Simulation summary

anosovite-type tantalum(V) nitride, interstitial Co (Co_i) by r²SCAN with HSE06 band edges (remark: a lower state may be missing) => ZPL energy for electron capture by the +2 charge state 1.18 eV, reorganization energy for electron capture by the q = +2 defect 0.74 eV, mean energy of the phonons coupled to electron capture by a center of charge +2 50 meV, Huang–Rhys factor (lower bound) for electron capture in the +2 charge state 14.8, classical ΔEb for nonradiative electron capture at charge +2 0.07 eV
wurtzite gallium(III) nitride in #186, interstitial Pd (Pd_i) by DD-RSH-CAM (remark: a lower state may be missing; a charge may not be stable; this method missed its lab check on levels) => ZPL energy for electron capture by the +1 charge state 2.16 eV, reorganization energy for electron capture by the q = +1 defect 0.82 eV, mean energy of the phonons coupled to electron capture by a center of charge +1 62 meV, Huang–Rhys factor (lower bound) for electron capture in the +1 charge state 13.1, classical ΔEb for nonradiative electron capture at charge +1 0.55 eV, Eem (radiative e⁻ capture, initial charge +1) 1.34 eV
cubic yttria in #206, Ta-on-Y substitution (TaY), 24d site, 6-fold O coordination, mean distance 2.28 Å by HSE06 hybrid DFT (remark: a charge may not be stable) => zero-phonon line energy E_ZPL for capture of a hole by the defect with charge +1 4.65 eV, Franck-Condon shift dFC for capture of a hole by a center of charge +1 1.08 eV, average vibrational quantum for hole capture by a center of charge +1 74 meV, lower bound to the Huang-Rhys S factor for hole capture at a centre in charge state +1 14.6, classical hole capture barrier (q = +1) 2.95 eV, PL band maximum ħω_max for radiative capture of a VBM hole in charge state +1 3.57 eV
diamond cubic silicon in #227, Cl at a substitutional site (ClSi) by DD-RSH-CAM => zero-phonon line energy E_ZPL for capture of a hole by the defect with charge 0 0.81 eV
wurtzite aluminum nitride in #186, interstitial Pd (Pd_i) by DD-RSH-CAM (remark: a lower state may be missing; this method missed its lab check on levels) => ZPL energy for electron capture by the +1 charge state 3.93 eV, reorganization energy for electron capture by the q = +1 defect 0.97 eV, mean energy of the phonons coupled to electron capture by a center of charge +1 75 meV, Huang–Rhys factor (lower bound) for electron capture in the +1 charge state 13.0, classical ΔEb for nonradiative electron capture at charge +1 2.25 eV, Eem (radiative e⁻ capture, initial charge +1) 2.96 eV
GeSi3 in #115, Rh-on-Ge substitution (RhGe), chemically ordered alloy by HSE06 hybrid DFT (remark: this method missed its lab check on levels) => ZPL energy for electron capture by the +1 charge state 0.50 eV, reorganization energy for electron capture by the q = +1 defect 0.15 eV, mean energy of the phonons coupled to electron capture by a center of charge +1 31 meV, Huang–Rhys factor (lower bound) for electron capture in the +1 charge state 4.7, classical ΔEb for nonradiative electron capture at charge +1 0.21 eV, Eem (radiative e⁻ capture, initial charge +1) 0.35 eV
c-boron nitride, Si-on-N substitution (SiN) by HSE06 hybrid DFT (remark: not checked against measurements) => ZPL energy for electron capture by the 0 charge state 3.00 eV, reorganization energy for electron capture by the q = 0 defect 0.68 eV, mean energy of the phonons coupled to electron capture by a center of charge 0 136 meV, Huang–Rhys factor (lower bound) for electron capture in the 0 charge state 5.0, classical ΔEb for nonradiative electron capture at charge 0 1.97 eV, Eem (radiative e⁻ capture, initial charge 0) 2.32 eV
α-quartz silicon dioxide, N-on-O substitution (NO) by r²SCAN with HSE06 band edges (remark: this method missed its lab check on levels) => ZPL energy for electron capture by the 0 charge state 3.99 eV, reorganization energy for electron capture by the q = 0 defect 1.24 eV, mean energy of the phonons coupled to electron capture by a center of charge 0 102 meV, Huang–Rhys factor (lower bound) for electron capture in the 0 charge state 12.2, classical ΔEb for nonradiative electron capture at charge 0 1.52 eV, spectral width of the emission at T = 300 K (e⁻ capture, initial q = 0) 0.85 eV
indium gallium zinc oxide in #160, N-on-O substitution (NO), 3a site, CN = 3 (Ga), d_avg = 1.91 Å by HSE06 hybrid DFT (remark: not checked against measurements) => zero-phonon line energy E_ZPL for capture of a hole by the defect with charge -1 2.30 eV, Franck-Condon shift dFC for capture of a hole by a center of charge -1 0.96 eV, average vibrational quantum for hole capture by a center of charge -1 53 meV, lower bound to the Huang-Rhys S factor for hole capture at a centre in charge state -1 17.9, classical hole capture barrier (q = -1) 0.47 eV, PL band maximum ħω_max for radiative capture of a VBM hole in charge state -1 1.34 eV
rutile titania in #136, interstitial Li (Li_i) by HSE06 hybrid DFT (remark: a lower state may be missing; this method missed its lab check on levels) => zero-phonon line energy E_ZPL for capture of a hole by the defect with charge 0 3.22 eV, Franck-Condon shift dFC for capture of a hole by a center of charge 0 0.91 eV, average vibrational quantum for hole capture by a center of charge 0 81 meV, lower bound to the Huang-Rhys S factor for hole capture at a centre in charge state 0 11.2, classical hole capture barrier (q = 0) 1.48 eV, PL band maximum ħω_max for radiative capture of a VBM hole in charge state 0 2.32 eV
rhombohedral yttrium oxyfluoride, C-on-F substitution (CF) by r²SCAN with HSE06 band edges => ZPL energy for electron capture by the +3 charge state 3.46 eV, reorganization energy for electron capture by the q = +3 defect 1.91 eV, mean energy of the phonons coupled to electron capture by a center of charge +3 76 meV, classical ΔEb for nonradiative electron capture at charge +3 0.32 eV, spectral width of the emission at T = 300 K (e⁻ capture, initial q = +3) 0.95 eV
GaAl7N8 in #8, Ti-on-Ga substitution (TiGa), chemically ordered alloy by HSE06 hybrid DFT (remark: this method missed its lab check on levels) => zero-phonon line energy E_ZPL for capture of a hole by the defect with charge 0 3.52 eV, Franck-Condon shift dFC for capture of a hole by a center of charge 0 0.84 eV, average vibrational quantum for hole capture by a center of charge 0 88 meV, lower bound to the Huang-Rhys S factor for hole capture at a centre in charge state 0 9.6, classical hole capture barrier (q = 0) 2.15 eV, PL band maximum ħω_max for radiative capture of a VBM hole in charge state 0 2.68 eV
magnesium aluminum oxide spinel in #227, Na-on-Mg substitution (NaMg) by r²SCAN with HSE06 band edges + a polaron self-interaction correction (remark: this method missed its lab check on levels) => ZPL energy for electron capture by the 0 charge state 5.18 eV, reorganization energy for electron capture by the q = 0 defect 1.31 eV, mean energy of the phonons coupled to electron capture by a center of charge 0 82 meV, Huang–Rhys factor (lower bound) for electron capture in the 0 charge state 16.0, classical ΔEb for nonradiative electron capture at charge 0 2.87 eV, spectral width of the emission at T = 300 K (e⁻ capture, initial q = 0) 0.80 eV
monoclinic ZrO2 in P21/c, interstitial Fe by r²SCAN with HSE06 band edges (remark: a lower state may be missing) => ZPL energy for electron capture by the +3 charge state 3.03 eV, reorganization energy for electron capture by the q = +3 defect 0.83 eV, mean energy of the phonons coupled to electron capture by a center of charge +3 69 meV, Huang–Rhys factor (lower bound) for electron capture in the +3 charge state 12.1, classical ΔEb for nonradiative electron capture at charge +3 1.47 eV, spectral width of the emission at T = 300 K (e⁻ capture, initial q = +3) 0.60 eV
zincblende zinc(II) selenide, interstitial Ta (Ta_i) by r²SCAN with HSE06 band edges (remark: a lower state may be missing) => zero-phonon line energy E_ZPL for capture of a hole by the defect with charge +1 1.93 eV, Franck-Condon shift dFC for capture of a hole by a center of charge +1 0.43 eV, average vibrational quantum for hole capture by a center of charge +1 20 meV, lower bound to the Huang-Rhys S factor for hole capture at a centre in charge state +1 21.9, classical hole capture barrier (q = +1) 1.31 eV, spectral width of the emission at T = 300 K (h⁺ capture, initial q = +1) 0.36 eV
macedonite (PTO), Co-on-Pb substitution (CoPb) by HSE06 hybrid DFT (remark: this method missed its lab check on levels) => ZPL energy for electron capture by the +1 charge state 2.22 eV, reorganization energy for electron capture by the q = +1 defect 1.57 eV, mean energy of the phonons coupled to electron capture by a center of charge +1 73 meV, Huang–Rhys factor (lower bound) for electron capture in the +1 charge state 21.4, classical ΔEb for nonradiative electron capture at charge +1 0.07 eV
Al7BN8 in #8, C-on-N substitution (CN), ordered alloy structure, 2a position with a local environment of 1 B and 3 Al, site–neighbour distances averaging 1.83 Å by r²SCAN with HSE06 band edges (remark: this method missed its lab check on levels) => ZPL energy for electron capture by the 0 charge state 3.28 eV, reorganization energy for electron capture by the q = 0 defect 0.94 eV, mean energy of the phonons coupled to electron capture by a center of charge 0 75 meV, Huang–Rhys factor (lower bound) for electron capture in the 0 charge state 12.5, classical ΔEb for nonradiative electron capture at charge 0 1.47 eV, spectral width of the emission at T = 300 K (e⁻ capture, initial q = 0) 0.66 eV
ferroelectric orthorhombic hafnia, Ag-on-Hf substitution (AgHf) by HSE06 hybrid DFT => ZPL energy for electron capture by the -2 charge state 3.10 eV, reorganization energy for electron capture by the q = -2 defect 1.09 eV, mean energy of the phonons coupled to electron capture by a center of charge -2 67 meV, Huang–Rhys factor (lower bound) for electron capture in the -2 charge state 16.1, classical ΔEb for nonradiative electron capture at charge -2 0.93 eV, Eem (radiative e⁻ capture, initial charge -2) 2.01 eV
ScAl7N8 in Cm, interstitial Cl, an ordered alloy by r²SCAN with HSE06 band edges (remark: a lower state may be missing; not converged with the cell's size) => zero-phonon line energy E_ZPL for capture of a hole by the defect with charge -1 3.06 eV, Franck-Condon shift dFC for capture of a hole by a center of charge -1 0.94 eV, average vibrational quantum for hole capture by a center of charge -1 65 meV, lower bound to the Huang-Rhys S factor for hole capture at a centre in charge state -1 14.5, classical hole capture barrier (q = -1) 1.18 eV, spectral width of the emission at T = 300 K (h⁺ capture, initial q = -1) 0.63 eV
2H-tungsten disulphide, interstitial Al (Al_i) by HSE06 hybrid DFT (remark: a lower state may be missing; this method missed its lab check on levels) => ZPL energy for electron capture by the +2 charge state 1.23 eV, reorganization energy for electron capture by the q = +2 defect 0.03 eV, Eem (radiative e⁻ capture, initial charge +2) 1.20 eV, spectral width of the emission at T = 300 K (e⁻ capture, initial q = +2) 0.09 eV
A-lanthana, interstitial Pd (Pd_i) by DD-RSH-CAM (remark: a lower state may be missing; this method missed its lab check on levels) => zero-phonon line energy E_ZPL for capture of a hole by the defect with charge 0 3.36 eV, Franck-Condon shift dFC for capture of a hole by a center of charge 0 1.68 eV, PL band maximum ħω_max for radiative capture of a VBM hole in charge state 0 1.68 eV, spectral width of the emission at T = 300 K (h⁺ capture, initial q = 0) 0.74 eV
magnesia in #225, interstitial Co (Co_i) by HSE06 hybrid DFT (remark: a lower state may be missing; this method missed its lab check on levels) => ZPL energy for electron capture by the +2 charge state 3.88 eV, reorganization energy for electron capture by the q = +2 defect 1.67 eV, mean energy of the phonons coupled to electron capture by a center of charge +2 71 meV, Huang–Rhys factor (lower bound) for electron capture in the +2 charge state 23.5, classical ΔEb for nonradiative electron capture at charge +2 0.74 eV, Eem (radiative e⁻ capture, initial charge +2) 2.22 eV
arsenic selenide in #12, F-on-Se substitution (FSe), 4i Wyckoff site, 3 As neighbours, mean distance 2.64 Å by r²SCAN+rVV10 with HSE06 band edges (remark: this method missed its lab check on levels) => ZPL energy for electron capture by the 0 charge state 0.81 eV, reorganization energy for electron capture by the q = 0 defect 0.57 eV, mean energy of the phonons coupled to electron capture by a center of charge 0 13 meV, Huang–Rhys factor (lower bound) for electron capture in the 0 charge state 44.9, classical ΔEb for nonradiative electron capture at charge 0 0.03 eV
zincblende zinc telluride, Re-on-Zn substitution (ReZn) by r²SCAN+rVV10 with HSE06 band edges => ZPL energy for electron capture by the +1 charge state 1.16 eV, reorganization energy for electron capture by the q = +1 defect 0.24 eV, mean energy of the phonons coupled to electron capture by a center of charge +1 16 meV, Huang–Rhys factor (lower bound) for electron capture in the +1 charge state 15.0, classical ΔEb for nonradiative electron capture at charge +1 0.90 eV, spectral width of the emission at T = 300 K (e⁻ capture, initial q = +1) 0.26 eV
bixbyite indium(III) oxide in #206, vanadium-on-In substitution, 24d site, 6-fold O coordination, mean distance 2.19 Å by r²SCAN with HSE06 band edges + a polaron self-interaction correction (remark: this method missed its lab check on levels) => zero-phonon line energy E_ZPL for capture of a hole by the defect with charge +1 1.68 eV, Franck-Condon shift dFC for capture of a hole by a center of charge +1 0.66 eV, average vibrational quantum for hole capture by a center of charge +1 66 meV, lower bound to the Huang-Rhys S factor for hole capture at a centre in charge state +1 10.0, classical hole capture barrier (q = +1) 0.40 eV, spectral width of the emission at T = 300 K (h⁺ capture, initial q = +1) 0.53 eV
YAl3N4 in #8, Zn-on-Al substitution (ZnAl), alloy with ordered site occupancy, 2a crystallographic site with 4 adjacent nitrogen atoms, 1.96 Å away on average by HSE06 hybrid DFT (remark: not checked against measurements) => ZPL energy for electron capture by the 0 charge state 3.06 eV, reorganization energy for electron capture by the q = 0 defect 0.59 eV, mean energy of the phonons coupled to electron capture by a center of charge 0 64 meV, Huang–Rhys factor (lower bound) for electron capture in the 0 charge state 9.2, classical ΔEb for nonradiative electron capture at charge 0 2.57 eV, Eem (radiative e⁻ capture, initial charge 0) 2.47 eV
copper(I) oxide in #224, Zn-on-Cu substitution (ZnCu) by r²SCAN with HSE06 band edges (remark: this method missed its lab check on levels) => zero-phonon line energy E_ZPL for capture of a hole by the defect with charge 0 1.30 eV, Franck-Condon shift dFC for capture of a hole by a center of charge 0 0.09 eV, average vibrational quantum for hole capture by a center of charge 0 39 meV, classical hole capture barrier (q = 0) 3.93 eV, spectral width of the emission at T = 300 K (h⁺ capture, initial q = 0) 0.18 eV
In4AsP3 in #215, O-on-P substitution (OP), chemically ordered alloy by r²SCAN+rVV10 with HSE06 band edges (remark: a charge may not be stable; this method missed its lab check on levels) => zero-phonon line energy E_ZPL for capture of a hole by the defect with charge 0 0.94 eV, Franck-Condon shift dFC for capture of a hole by a center of charge 0 0.14 eV, average vibrational quantum for hole capture by a center of charge 0 26 meV, lower bound to the Huang-Rhys S factor for hole capture at a centre in charge state 0 5.4, classical hole capture barrier (q = 0) 1.12 eV, spectral width of the emission at T = 300 K (h⁺ capture, initial q = 0) 0.21 eV
α-silicon nitride, interstitial C (C_i) by HSE06 hybrid DFT (remark: a lower state may be missing; a charge may not be stable; this method missed its lab check on levels) => zero-phonon line energy E_ZPL for capture of a hole by the defect with charge -1 3.10 eV, Franck-Condon shift dFC for capture of a hole by a center of charge -1 1.34 eV, PL band maximum ħω_max for radiative capture of a VBM hole in charge state -1 1.76 eV, spectral width of the emission at T = 300 K (h⁺ capture, initial q = -1) 0.89 eV
ferroelectric LiTaO3 in R3c, W on Li's site by HSE06 hybrid DFT (remark: an unsure finite-size correction) => zero-phonon line energy E_ZPL for capture of a hole by the defect with charge +4 3.23 eV, Franck-Condon shift dFC for capture of a hole by a center of charge +4 1.26 eV, average vibrational quantum for hole capture by a center of charge +4 77 meV, lower bound to the Huang-Rhys S factor for hole capture at a centre in charge state +4 16.4, classical hole capture barrier (q = +4) 0.77 eV, PL band maximum ħω_max for radiative capture of a VBM hole in charge state +4 1.97 eV
In3AlAs4 in #215, interstitial Mo (Mo_i), chemically ordered alloy by r²SCAN+rVV10 with HSE06 band edges (remark: a lower state may be missing; a charge may not be stable; an unsure finite-size correction) => ZPL energy for electron capture by the +3 charge state 0.86 eV, reorganization energy for electron capture by the q = +3 defect 0.16 eV, mean energy of the phonons coupled to electron capture by a center of charge +3 27 meV, Huang–Rhys factor (lower bound) for electron capture in the +3 charge state 6.0, classical ΔEb for nonradiative electron capture at charge +3 0.75 eV, spectral width of the emission at T = 300 K (e⁻ capture, initial q = +3) 0.22 eV
2H-tungsten diselenide in #194, F-on-Se substitution (FSe) by r²SCAN+rVV10 with HSE06 band edges (remark: this method missed its lab check on levels) => zero-phonon line energy E_ZPL for capture of a hole by the defect with charge 0 0.86 eV, Franck-Condon shift dFC for capture of a hole by a center of charge 0 0.42 eV, average vibrational quantum for hole capture by a center of charge 0 19 meV, lower bound to the Huang-Rhys S factor for hole capture at a centre in charge state 0 22.2, classical hole capture barrier (q = 0) 0.11 eV, spectral width of the emission at T = 300 K (h⁺ capture, initial q = 0) 0.35 eV